amorphous indium gallium zinc oxide with an atomic ratio of In:Ga:Zn = 5:1:3, O atom (bonded to 1 Ga and 3 Zn; 3.64 Å from the defect) at interstitial H (charge -1; as a hydroxyl; nearest metals Zn at 2.3 Å, In at 2.6 Å, Ga at 2.8 Å, In at 2.9 Å and Zn at 3.0 Å) | HSE06 on r2SCAN geometries (remark: such values missed their lab check; a learned potential made the glass; it may ionize in a larger cell; metals trap two of the electrons, and in HSE06 such forms are almost never as stable as charge +1) | ¹⁷O quadrupolar coupling constant C_Q: -2.43 MHz
In-Zn-O in the amorphous phase (In:Zn at. ratio 1:1), O atom (bonded to 1 In and 3 Zn; 3.82 Å from the defect) at an O vacancy holding one H (charge -1; as H on metal; the missing O was bonded to 1 In and 3 Zn; nearest metals Zn at 2.2 Å, Zn at 2.2 Å, Zn at 2.2 Å, In at 2.3 Å and Zn at 2.7 Å) | LAK on r2SCAN geometries (remark: such values missed their lab check; a learned potential made the glass; it may ionize in a larger cell; metals trap two of the electrons, and in HSE06 such forms are almost never as stable as charge +1) | ¹⁷O quadrupolar coupling constant C_Q: 0.44 MHz
In-Ga-O in the amorphous phase (In:Ga at. ratio 3:1), O atom (bonded to 3 In; 3.08 Å from the defect) at interstitial H (charge -1; as H on metal; nearest metals In at 1.8 Å, In at 2.0 Å, Ga at 2.9 Å, In at 3.1 Å and In at 3.3 Å) | DFT-r2SCAN (remark: such values missed their lab check; a learned potential made the glass; usually not the lowest form at this charge) | ¹⁷O quadrupolar coupling constant C_Q: 5.23 MHz | electric field gradient asymmetry parameter: 0.30
Ga-Zn-O in the amorphous phase (Ga:Zn at. ratio 1:5), O atom (bonded to 4 Zn; 3.58 Å from the defect) at an O vacancy holding two H (charge 0; as two H on metals; the missing O was bonded to 2 Ga and 1 Zn; nearest metals Ga at 1.8 Å, Zn at 2.0 Å, Ga at 2.8 Å, Zn at 3.2 Å and Zn at 3.3 Å) | LAK on r2SCAN geometries (remark: such values missed their lab check; a learned potential made the glass; includes a lasting rearrangement of the glass) | ¹⁷O quadrupolar coupling constant C_Q: 2.10 MHz
a-In<sub>2</sub>O<sub>3</sub>, O atom (bonded to 3 In; 3.70 Å from the defect) at interstitial H (charge -1; as H on metal; nearest metals In at 1.9 Å, In at 2.7 Å, In at 2.9 Å, In at 3.1 Å and In at 3.2 Å) | HSE06 on r2SCAN geometries (remark: such values missed their lab check; a learned potential made the glass; usually not the lowest form at this charge; the sign means little, as η is near 1) | ¹⁷O quadrupolar coupling constant C_Q: 2.01 MHz
Ga-Zn-O in the amorphous phase (Ga:Zn at. ratio 1:2), O atom (bonded to 3 Zn at 1.90 to 1.93 Å), defect-free, quenched sample 7 | HSE06 on r2SCAN geometries (remark: such values missed their lab check; a learned potential made the glass) | ¹⁷O quadrupolar coupling constant C_Q: 4.51 MHz
Ga-Zn-O in the amorphous phase (Ga:Zn at. ratio 5:1), O atom (bonded to 3 Ga at 1.83 to 1.88 Å), defect-free, quenched sample 4 | HSE06 on r2SCAN geometries (remark: such values missed their lab check; a learned potential made the glass) | ¹⁷O quadrupolar coupling constant C_Q: 5.61 MHz
In-Zn-O in the amorphous phase (In:Zn at. ratio 2:1), O atom (bonded to 4 In; 3.15 Å from the defect) at interstitial H (charge +1; as a hydroxyl; nearest metals In at 2.7 Å, In at 2.8 Å, Zn at 2.8 Å, In at 2.9 Å and In at 3.1 Å) | LAK on r2SCAN geometries (remark: such values missed their lab check; a learned potential made the glass) | ¹⁷O quadrupolar coupling constant C_Q: 2.51 MHz
In-Zn-O in the amorphous phase (In:Zn at. ratio 1:2), O atom (bonded to 4 Zn; 3.30 Å from the defect) at an O vacancy (charge +2; the missing O was bonded to 1 In and 3 Zn; nearest metals Zn at 1.8 Å, In at 2.5 Å, Zn at 2.5 Å, Zn at 2.6 Å and In at 3.3 Å) | HSE06 on r2SCAN geometries (remark: such values missed their lab check; a learned potential made the glass; includes a lasting rearrangement of the glass; the sign means little, as η is near 1) | ¹⁷O quadrupolar coupling constant C_Q: 1.90 MHz
In-Ga-O in the amorphous phase (In:Ga at. ratio 1:5), O atom (bonded to 1 In and 2 Ga at 1.82 to 2.16 Å), defect-free, quenched sample 7 | HSE06 on r2SCAN geometries (remark: such values missed their lab check; a learned potential made the glass) | ¹⁷O quadrupolar coupling constant C_Q: 5.98 MHz
amorphous indium gallium zinc oxide with an atomic ratio of In:Ga:Zn = 1:2:1, O atom (bonded to 2 Ga and 1 Zn at 1.83 to 1.97 Å), defect-free, quenched sample 5 | HSE06 on r2SCAN geometries (remark: such values missed their lab check; a learned potential made the glass) | ¹⁷O quadrupolar coupling constant C_Q: 5.55 MHz
amorphous indium gallium zinc oxide with an atomic ratio of In:Ga:Zn = 3:2:1, O atom (bonded to 3 In and 1 Zn at 2.11 to 2.22 Å), defect-free, quenched sample 6 | DFT-r2SCAN (remark: such values missed their lab check; a learned potential made the glass; the sign means little, as η is near 1) | ¹⁷O quadrupolar coupling constant C_Q: -3.39 MHz | electric field gradient asymmetry parameter: 0.90
low-density amorphous InGaZnO<sub>4</sub> (5.53 g/cm³), O atom (bonded to 2 In and 1 Ga; 3.79 Å from the defect) at an O vacancy with one H 2.5 Å away (charge -1; as H on metal; the missing O was bonded to 4 In; the metals nearest to the vacant site are In at 1.9 Å, In at 2.0 Å, In at 2.5 Å, In at 2.7 Å and Ga at 3.6 Å) | HSE06 on r2SCAN geometries (remark: such values missed their lab check; a learned potential made the glass; metals trap two of the electrons, and in HSE06 such forms are almost never as stable as charge +1; includes a lasting rearrangement of the glass) | ¹⁷O quadrupolar coupling constant C_Q: 6.94 MHz
In-Ga-O in the amorphous phase (In:Ga at. ratio 1:1), O atom (bonded to 2 In and 1 Ga; 3.33 Å from the defect) at an O vacancy holding one H (charge +1; as H on metal; the missing O was bonded to 1 In and 2 Ga; nearest metals Ga at 1.6 Å, In at 2.1 Å, Ga at 2.1 Å, In at 3.5 Å and Ga at 3.7 Å) | LAK on r2SCAN geometries (remark: such values missed their lab check; a learned potential made the glass) | ¹⁷O quadrupolar coupling constant C_Q: 3.64 MHz
amorphous Ga-Zn oxide (Ga:Zn = 2:1), O atom (bonded to 1 Ga and 2 Zn; 3.39 Å from the defect) at an O vacancy (charge +2; the missing O was bonded to 2 Ga and 1 Zn; nearest metals Ga at 1.9 Å, Ga at 2.0 Å, Zn at 2.0 Å, Zn at 3.2 Å and Ga at 3.3 Å) | DFT-r2SCAN (remark: such values missed their lab check; a learned potential made the glass; includes a lasting rearrangement of the glass) | ¹⁷O quadrupolar coupling constant C_Q: 5.07 MHz | electric field gradient asymmetry parameter: 0.56
In-Ga-O in the amorphous phase (In:Ga at. ratio 2:1), O atom (bonded to 3 In; 2.95 Å from the defect) at an O vacancy holding one H (charge +1; as H on metal; the missing O was bonded to 2 In and 1 Ga; nearest metals Ga at 1.9 Å, In at 2.1 Å, In at 2.7 Å, In at 3.3 Å and In at 3.5 Å) | DFT-r2SCAN (remark: such values missed their lab check; a learned potential made the glass) | ¹⁷O quadrupolar coupling constant C_Q: 5.77 MHz | electric field gradient asymmetry parameter: 0.38
amorphous indium gallium zinc oxide with an atomic ratio of In:Ga:Zn = 1:4:1, O atom (bonded to 3 Ga; 2.72 Å from the defect) at an O vacancy holding two H (charge +2; as one H on metal and a hydroxyl; the missing O was bonded to 2 Ga and 1 Zn; nearest metals Ga at 1.9 Å, Ga at 2.2 Å, Zn at 2.6 Å, Ga at 3.0 Å and Ga at 3.6 Å) | LAK on r2SCAN geometries (remark: such values missed their lab check; a learned potential made the glass) | ¹⁷O quadrupolar coupling constant C_Q: 5.59 MHz
amorphous indium gallium zinc oxide with an atomic ratio of In:Ga:Zn = 3:1:1, O atom (bonded to 2 In and 1 Zn at 2.00 to 2.12 Å), defect-free, quenched sample 7 | DFT-r2SCAN (remark: such values missed their lab check; a learned potential made the glass) | ¹⁷O quadrupolar coupling constant C_Q: 5.42 MHz | electric field gradient asymmetry parameter: 0.48
amorphous indium gallium zinc oxide with an atomic ratio of In:Ga:Zn = 2:3:1, O atom (bonded to 1 In and 2 Ga; 3.36 Å from the defect) at interstitial H (charge -1; as a hydroxyl; nearest metals In at 2.6 Å, Ga at 2.6 Å, In at 2.7 Å, Ga at 2.8 Å and In at 2.8 Å) | HSE06 on r2SCAN geometries (remark: such values missed their lab check; a learned potential made the glass; metals trap two of the electrons, and in HSE06 such forms are almost never as stable as charge +1; includes a lasting rearrangement of the glass) | ¹⁷O quadrupolar coupling constant C_Q: 5.34 MHz
amorphous indium gallium zinc oxide with an atomic ratio of In:Ga:Zn = 4:1:1, O atom (bonded to 2 In and 1 Ga; 3.33 Å from the defect) at an O vacancy holding two H (charge 0; as two H on metals; the missing O was bonded to 3 In; nearest metals In at 2.1 Å, In at 2.2 Å, In at 2.2 Å, In at 3.0 Å and In at 3.4 Å) | HSE06 on r2SCAN geometries (remark: such values missed their lab check; a learned potential made the glass) | ¹⁷O quadrupolar coupling constant C_Q: 6.19 MHz
amorphous In-Zn oxide (In:Zn = 1:5), O atom (bonded to 1 In and 3 Zn; 3.10 Å from the defect) at an O vacancy (charge +2; the missing O was bonded to 4 Zn; nearest metals Zn at 1.9 Å, Zn at 1.9 Å, Zn at 2.1 Å, Zn at 2.3 Å and Zn at 3.4 Å) | HSE06 on r2SCAN geometries (remark: such values missed their lab check; a learned potential made the glass; includes a lasting rearrangement of the glass; the sign means little, as η is near 1) | ¹⁷O quadrupolar coupling constant C_Q: 0.55 MHz
In-Zn-O in the amorphous phase (In:Zn at. ratio 5:1), O atom (bonded to 4 In at 2.17 to 2.42 Å), defect-free, quenched sample 3 | HSE06 on r2SCAN geometries (remark: such values missed their lab check; a learned potential made the glass) | ¹⁷O quadrupolar coupling constant C_Q: 2.79 MHz
amorphous indium gallium zinc oxide with an atomic ratio of In:Ga:Zn = 2:1:2, O atom (bonded to 2 In and 1 Zn at 1.93 to 2.20 Å), defect-free, quenched sample 6 | DFT-r2SCAN (remark: such values missed their lab check; a learned potential made the glass) | ¹⁷O quadrupolar coupling constant C_Q: 5.64 MHz | electric field gradient asymmetry parameter: 0.52
In-Zn-O in the amorphous phase (In:Zn at. ratio 1:3), O atom (bonded to 2 In and 2 Zn at 1.96 to 2.21 Å), defect-free, quenched sample 5 | HSE06 on r2SCAN geometries (remark: such values missed their lab check; a learned potential made the glass) | ¹⁷O quadrupolar coupling constant C_Q: -2.20 MHz
In-Ga-O in the amorphous phase (In:Ga at. ratio 1:2), O atom (bonded to 1 In and 3 Ga; 2.87 Å from the defect) at an O vacancy holding one H (charge -1; as H on metal; the missing O was bonded to 1 In and 2 Ga; nearest metals Ga at 1.7 Å, Ga at 1.9 Å, In at 2.2 Å, In at 3.2 Å and Ga at 3.5 Å) | HSE06 on r2SCAN geometries (remark: such values missed their lab check; a learned potential made the glass; the structure isn't a minimum in HSE06; metals trap two of the electrons, and in HSE06 such forms are almost never as stable as charge +1) | ¹⁷O quadrupolar coupling constant C_Q: -1.32 MHz
amorphous indium gallium zinc oxide with an atomic ratio of In:Ga:Zn = 1:1:4, O atom (bonded to 2 In, 1 Ga and 1 Zn; 3.93 Å from the defect) at an O vacancy holding one H (charge -1; as H on metal; the missing O was bonded to 1 In and 2 Zn; nearest metals Zn at 1.6 Å, Zn at 1.8 Å, In at 1.8 Å, Zn at 2.8 Å and In at 2.9 Å) | HSE06 on r2SCAN geometries (remark: such values missed their lab check; a learned potential made the glass; metals trap two of the electrons, and in HSE06 such forms are almost never as stable as charge +1) | ¹⁷O quadrupolar coupling constant C_Q: -2.43 MHz
amorphous indium gallium zinc oxide with an atomic ratio of In:Ga:Zn = 1:3:6, O atom (bonded to 1 In, 1 Ga and 2 Zn; 3.88 Å from the defect) at an O vacancy holding one H (charge -1; as H on metal; the missing O was bonded to 1 Ga and 3 Zn; nearest metals Ga at 1.8 Å, Zn at 2.0 Å, Zn at 2.0 Å, Zn at 2.6 Å and In at 3.3 Å) | DFT-r2SCAN (remark: such values missed their lab check; a learned potential made the glass; it may ionize in a larger cell; metals trap two of the electrons, and in HSE06 such forms are almost never as stable as charge +1) | ¹⁷O quadrupolar coupling constant C_Q: 2.72 MHz | electric field gradient asymmetry parameter: 0.76
amorphous In-Ga-Zn oxide (In:Ga:Zn = 1:3:2), O atom (bonded to 2 Ga and 2 Zn; 2.97 Å from the defect) at an O vacancy holding one H (charge +1; as H on metal; the missing O was bonded to 2 Ga and 1 Zn; nearest metals Ga at 1.8 Å, Zn at 2.0 Å, Ga at 2.8 Å, Zn at 3.3 Å and Ga at 3.5 Å) | DFT-r2SCAN (remark: such values missed their lab check; a learned potential made the glass; includes a lasting rearrangement of the glass) | ¹⁷O quadrupolar coupling constant C_Q: -2.19 MHz | electric field gradient asymmetry parameter: 0.80
amorphous indium gallium zinc oxide with an atomic ratio of In:Ga:Zn = 1:1:2, O atom (bonded to 1 In, 1 Ga and 2 Zn; to 1 Ga and 2 Zn without the defect; 3.62 Å from the defect) at interstitial H (charge -1; as a hydroxyl; nearest metals Zn at 2.5 Å, Zn at 2.6 Å, Ga at 2.7 Å, In at 2.9 Å and Zn at 3.0 Å) | LAK on r2SCAN geometries (remark: such values missed their lab check; a learned potential made the glass; metals trap two of the electrons, and in HSE06 such forms are almost never as stable as charge +1; includes a lasting rearrangement of the glass) | ¹⁷O quadrupolar coupling constant C_Q: -2.05 MHz
a-Ga<sub>2</sub>O<sub>3</sub>, O atom (bonded to 3 Ga; 3.16 Å from the defect) at an O vacancy holding two H (charge 0; as two H on metals; the missing O was bonded to 3 Ga; nearest metals Ga at 1.6 Å, Ga at 2.0 Å, Ga at 2.1 Å, Ga at 3.0 Å and Ga at 3.6 Å) | HSE06 on r2SCAN geometries (remark: such values missed their lab check; a learned potential made the glass) | ¹⁷O quadrupolar coupling constant C_Q: 5.65 MHz
amorphous indium gallium zinc oxide with an atomic ratio of In:Ga:Zn = 10:1:1, O atom (bonded to 2 In and 1 Ga; 3.09 Å from the defect) at an O vacancy holding one H (charge -1; as H on metal; the missing O was bonded to 3 In and 1 Ga; nearest metals In at 1.8 Å, Ga at 1.9 Å, In at 2.4 Å, In at 2.8 Å and In at 3.4 Å) | LAK on r2SCAN geometries (remark: such values missed their lab check; a learned potential made the glass; it may ionize in a larger cell; metals trap two of the electrons, and in HSE06 such forms are almost never as stable as charge +1) | ¹⁷O quadrupolar coupling constant C_Q: 3.04 MHz
Ga-Zn-O in the amorphous phase (Ga:Zn at. ratio 1:1), O atom (bonded to 3 Ga at 1.86 to 1.89 Å), defect-free, quenched sample 6 | DFT-r2SCAN (remark: such values missed their lab check; a learned potential made the glass) | ¹⁷O quadrupolar coupling constant C_Q: 5.98 MHz | electric field gradient asymmetry parameter: 0.10